First-principles data

HfSnGe2O8 (C2), neutral Hf antisite on the Ge site (site 1 of 2), 24-atom cell, from the pure elements | DFT-PBEsol (remark: doubtful: it relaxed to a cell whose proportions differ from the given one's by over 8%) | defect formation enthalpy ΔHf: -5.1 eV
(110)-oriented cubic titanium monocarbide surface, 9.1 Å film | MACE-MPA-0 (machine-learned potential) | surface formation energy: 3.4 J/m^2; vs observed: TiC (Fm-3m): mean surface energy = 1.19 J/m² (face)